DFT results

* Sc1 Se2 Te2 Y1 in P21/c, temperature: 600, bands: hse06, carriers: electrons, doping: 19: strained cells' stresses (r²SCAN) longitudinal modulus, as AMSET was given it 74 GPa